DFT results

rhombohedral barium titanate, point defect Y_Ba by DD-RSH-CAM -> distance from the Y atom to its nearest neighbour, O (charge +1) 2.25 Å, displacement of the Y atom from the lattice site (charge +1) 0.57 Å, distance from the Y atom to its nearest neighbour, O (charge 0) 2.25 Å, displacement of the Y atom from the lattice site (charge 0) 0.58 Å